{"compound": "amorphous In-Ga-Zn oxide (In:Ga:Zn = 1:4:1)", "system": "Zn atom (neighbours O at 1.90, 1.92, 2.00 and 2.23 Å; H at 1.76 Å; nearest metal Zn at 2.82 Å; 1.76 Å from the defect) at interstitial H (charge 0; as H on metal; nearest metals Zn at 1.7 Å, Zn at 1.8 Å, Ga at 2.9 Å, Ga at 3.0 Å and In at 3.1 Å)", "method": "DFT-r2SCAN", "remark": "a learned potential made the glass; the structure isn't a minimum in HSE06; the isotropic part lacks core polarization; this form is never the stable one in HSE06", "isotropic ⁶⁷Zn hyperfine coupling constant [MHz]": -46.6, "⁶⁷Zn hyperfine principal value (smallest in magnitude) [MHz]": -28.8, "⁶⁷Zn hyperfine principal value (intermediate in magnitude) [MHz]": -49.8, "largest-magnitude ⁶⁷Zn A-tensor principal component [MHz]": -61.2}
{"compound": "the reaction SiCl3CH3* → SiCl2CH3* + Cl* on Si-terminated NbSi2(10-12)", "method": "r2SCAN+rVV10//rev-vdW-DF2", "remark": "the same calculation in rev-vdW-DF2 missed its lab check", "energy barrier for the surface reaction from the adsorbed initial state [eV]": 0.62, "E_TS − E(gas-phase reactant) [eV]": 0.18}
{"compound": "reaction 1/2 Ir(s) + H2O2(g) → 1/2 IrO2(s) + H2O(g)", "method": "rev-vdW-DF2", "remark": "not checked against measurements", "reaction energy (electronic) [eV]": -2.42, "free energy change of the reaction at 200 °C, 1 bar of each gas [eV]": -2.28, "free energy change of the reaction at 300 °C, 1 bar of each gas [eV]": -2.25, "free energy change of the reaction at 400 °C, 1 bar of each gas [eV]": -2.22}
{"compound": "amorphous In-Ga-Zn oxide (In:Ga:Zn = 1:1:4)", "system": "Zn atom (with a share of the trapped electrons; neighbours O at 1.92, 1.98 and 2.05 Å; nearest metal In at 2.58 Å; 2.47 Å from the defect) at interstitial H (charge -1; as a hydroxyl; nearest metals Zn at 2.4 Å, Zn at 2.5 Å, Ga at 2.5 Å, Ga at 2.8 Å and In at 3.2 Å)", "method": "HSE06 ΔSCF on r2SCAN geometries", "remark": "not checked against measurements; a learned potential made the glass; it may ionize in a larger cell; metals trap two of the electrons, and in HSE06 such forms are almost never as stable as charge +1; includes a lasting rearrangement of the glass; without the cell's charged background, about 0.2 eV higher per unit of positive charge", "ΔE_B(Zn 2p) with respect to the pristine-film Zn average [eV]": -0.24}
{"compound": "the gas-phase abstraction Al(CH3)3 + H → Al(CH2)(CH3)2 + H2", "method": "PBE0-D3(BJ)//ωB97X-D3(BJ)", "remark": "the same calculation in ωB97M-V missed its lab check on activation energies", "ΔH‡(298 K) relative to separated reactants on the doublet surface [kJ/mol]": 15.7}
{"compound": "Ru2Si3", "space_group": "Pbcn", "method": "rev-vdW-DF2", "Δ_fH at T = 298 K within the harmonic approximation [eV per atom]": -0.580}
{"compound": "the gas-phase dissociative ionization e⁻ + RuMe → Ru + CH3⁺ + 2 e⁻", "method": "B2GP-PLYP-D3(BJ)//ωB97X-D3(BJ)", "remark": "not checked against measurements; an atom's spin-orbit lowering may be too small", "thermochemical onset at 0 K [eV]": 11.99}
{"compound": "wurtzite AlN doped with 16.7% Y on the cation sites, with the dopants aligned in continuous columns along the c axis", "system": "stress-free, Al40Y8N48 cell", "method": "DFT-HSE06", "remark": "the same calculation in r2SCAN+rVV10 missed its lab check", "thickness-extensional coupling factor squared, k_t² [%]": 8.8}